formula & system & theory & remark & result \\
\hline
Mo(CH$_2$CHCHCH$_2$)$_2$* + O* → Mo(CH$_2$CHCHCH$_2$)* + CH$_2$CHCH(CH$_2$)O* on Mo(110) & - & harmonic transition-state theory on RPBE//rev-vdW-DF2 & a lower path, on which other bonds change too, may exist; the barrier may be too low, as DFT didn't follow the whole path; the barrier may be far too high, as the path may not begin at the reactant's lowest pose & 200 °C forward rate constant per site at unit coverages, log10(k/s⁻¹) -15.6; 300 °C forward rate constant per site at unit coverages, log10(k/s⁻¹) -10.5; 400 °C forward rate constant per site at unit coverages, log10(k/s⁻¹) -6.9; log10(k$_{rev}$/s⁻¹) at 300 °C, per site at unit coverages 6.0 \\
the reaction CHCHC* → CCHC* + H* on Rh(111) precovered with 4.0 C per nm² & 1.01 nm² cell & harmonic transition-state theory on optB88-vdW//rev-vdW-DF2 & the same calculation in rev-vdW-DF2 missed its lab check on clean surfaces' barriers; the layer rearranges into a higher form than its reference, and a lower one may exist & lg(k$_{fwd}$/s⁻¹) at 200 °C 5.3; lg(k$_{fwd}$/s⁻¹) at 300 °C 6.7; lg(k$_{fwd}$/s⁻¹) at 400 °C 7.6; log10(k$_{rev}$/s⁻¹) at 300 °C, per site at unit coverages 9.2 \\
reaction RuCp2* → Ru(Cp)* + (Cp)* on Ru(0001) precovered with 7.5 NH per nm² & simulation cell of 1.59 nm² in the surface plane & harmonic transition-state theory on rev-vdW-DF2 & this method missed its lab check on clean surfaces' barriers; the barrier may be too high, as the path starts above the reactants' lowest state; DFT didn't follow the whole path; may be too fast, as any rise to the separated fragments isn't counted & lg(k$_{fwd}$/s⁻¹) at 200 °C -7.2; lg(k$_{fwd}$/s⁻¹) at 300 °C -3.8; lg(k$_{fwd}$/s⁻¹) at 400 °C -1.3; log10 of the reactive sticking probability at 300 °C, assuming no blocking by the layer -13.7 \\
the reaction CH2OH* → HCHO* + H* on Si-terminated hexagonal MoSi2(10-11) & - & harmonic transition-state theory on r²SCAN+rVV10//rev-vdW-DF2 & the same calculation in rev-vdW-DF2 missed its lab check on barriers; the surface itself rearranges & lg(k$_{fwd}$/s⁻¹) at 200 °C 6.6; lg(k$_{fwd}$/s⁻¹) at 300 °C 7.7; lg(k$_{fwd}$/s⁻¹) at 400 °C 8.5 \\